Computed values

Crystal, Symmetry, Method, Remark, Result
monoclinic SnBiS₂Cl, C2/m, r²SCAN+rVV10, -, Cl quadrupolar coupling constant C_Q (absolute value) 14.8 MHz; highest Cl NQR frequency 7.44 MHz
SrMg(CO3)2, R-3, DFT (r2SCAN), -, elastic stiffness constant C11 197 GPa; elastic stiffness constant C12 69.0 GPa; elastic stiffness constant C13 58.2 GPa; elastic stiffness constant C33 96.5 GPa; elastic stiffness constant C44 31.8 GPa; elastic stiffness constant C14 18.0 GPa
tetragonal Ir₂NiCr, I4/mmm, DFT (r2SCAN), -, resistivity–mean free path product along the worst axis 7.99 ×10⁻¹⁶ Ω m²; spin polarization of the current 28 %
monoclinic ordered Na₂.₅Li₁.₅TiS₄, C2/c, r²SCAN with spin–orbit coupling, -, valence-band spin splitting 0.00 meV; valence-band spin-splitting constant 0.00 eV Å; conduction-band spin splitting Δ_c 0.00 meV; conduction-band spin-splitting coefficient α 0.00 eV Å
tetragonal RuMn₂Ta₃, P4/mmm, DFT (r2SCAN), -, volume-normalized absorption cross section of a small nanosphere in water (400–700 nm) 7.1 μm²/μm³; volume-normalized absorption cross section of a small nanosphere in water (700–1350 nm) 3.7 μm²/μm³
C24H16CoN10Se2, P-1, r²SCAN+rVV10, -, local magnetic moment on Co 2.55 μ_B
C15H22O3, P1, r²SCAN+rVV10, -, minimum H–O interatomic distance 0.98 Å; minimum C–H interatomic distance 1.09 Å; minimum C–O interatomic distance 1.37 Å; C–C nearest-neighbor distance 1.39 Å
monoclinic Pu₂AgO₈, C2/m, DFT (r2SCAN), -, m_e* (DOS) 1.4 m₀; effective DOS N_c (T = 300 K) 3.9e+19 cm^-3; separation between the lowest conduction band and the next one of the same spin 0.92 eV; hole effective mass 3.6 m₀; m_dh* 6.1 m₀; VB effective density of states at room temperature 3.8e+20 cm^-3
hexagonal V₅Ge₃, P6₃/mcm, DFT (r2SCAN), -, density of states at the Fermi level 0.69 per eV per atom
Au6InSb, P4/mmm, DFT (r2SCAN), -, reflectance at 450 nm 67 %; reflectance at 550 nm 70 %; reflectance at 633 nm 74 %; reflectance at 650 nm 74 %
triclinic CaCrC₂O₆, P-1, r²SCAN+U, -, m_e* (DOS) 6.5 m₀; effective DOS N_c (T = 300 K) 4.2e+20 cm^-3; separation between the lowest conduction band and the next one of the same spin 1.05 eV; m_dh* 29 m₀; VB effective density of states at room temperature 3.9e+21 cm^-3; energy offset ΔE to the next same-spin valence band 0.93 eV
orthorhombic FeLa₄O₈, Cmmm, r²SCAN+U, -, m_e* (DOS) 24 m₀; effective DOS N_c (T = 300 K) 3e+21 cm^-3; separation between the lowest conduction band and the next one of the same spin 0.00 eV; hole effective mass 4.4 m₀; m_dh* 7.0 m₀; VB effective density of states at room temperature 4.6e+20 cm^-3
monoclinic MnCO₃ (manganous carbonate), P2/c, hybrid DFT (HSE06), -, computed min. direct gap 5.37 eV
orthorhombic SnMgCa₃, Cmcm, DFT (r2SCAN), -, n(Sn 5s) per atom summed over filled states 1.7; band center ε_5s − E_F of occupied Sn states -7.39 eV; n(Sn 5p) per atom summed over filled states 4.5; band center ε_5p − E_F of occupied Sn states -1.94 eV
tetragonal CoPbNa₂O₄, I-4, r²SCAN+U, -, volume 14.4 Å3/atom
tetragonal CuAcCl₄, I4₁/a, r²SCAN+rVV10, -, "in-plane (ab) hole effective mass 9.7 m₀; c-axis hole mass m_h,c 9.8 m₀"
orthorhombic Bi₅Rh₃Ba₂, Ibam, r²SCAN+rVV10, -, EFG V_zz (Ba) 0.91 ×10²¹ V/m²; Ba quadrupolar asymmetry parameter η_Q 0.24; Ba quadrupolar coupling constant C_Q (absolute value) 5.19 MHz; highest Ba NQR frequency 2.62 MHz
cubic Laves phase Co₂Zr, -, DFT (r2SCAN), -, wavelength of the reflectance dip 470 nm; dip reflectance 58 %
monoclinic C₁₆H₁₉BrFeO₃, P2₁, r²SCAN+rVV10, -, volume 9.3 Å3/atom
trigonal Sn₂Cu₂YCa, P-3m1, DFT (r2SCAN), -, elastic stiffness constant C11 148 GPa; elastic stiffness constant C12 37.1 GPa; elastic stiffness constant C13 38.8 GPa; elastic stiffness constant C33 65.6 GPa; elastic stiffness constant C44 35.0 GPa; elastic stiffness constant C14 6.3 GPa
cubic RhCoHfSc, F-43m, DFT (r2SCAN), -, interband part of Im ε(ω) at a photon energy of 3 eV 12; interband part of Im ε(ω) at a photon energy of 5 eV 14
trigonal Mn₂Os(CN)₆ (manganese(II) hexacyanoosmate(II)), P-31m, DFT (r2SCAN), -, n(Mn 3d) per atom summed over filled states 5.2; occupied Mn 3d band center relative to the valence band maximum -2.08 eV; n(Os 5d) per atom summed over filled states 6.7; occupied Os 5d band center relative to the valence band maximum -3.25 eV; n(C 2p) per atom summed over filled states 2.4; occupied C 2p band center relative to the valence band maximum -4.57 eV
orthorhombic Zr₂YLaO₇, Imma, r²SCAN shifted to the HSE06 gap, -, lowest photon energy with direct absorption coefficient α_dir ≥ 1 μm⁻¹ 5.65 eV; computed absorption onset energy minus bandgap 0.67 eV; lowest photon energy with direct absorption coefficient α_dir ≥ 10 μm⁻¹ 6.32 eV; direct absorption coefficient at 589 nm 0.00 per μm; ideal solar cell efficiency for a 0.5 μm thick absorber with direct absorption only 0.0 %
trigonal AlCo₂, P-3m1, DFT (r2SCAN), "metallic, and in good metals electrons carry most of the heat", K/G 1.64; longitudinal wave velocity 6.77 km/s; v_t 3.93 km/s; Debye sound velocity v_D 4.36 km/s; θ_D 576 K; glass limit of κ_lat 1.6 W/m-K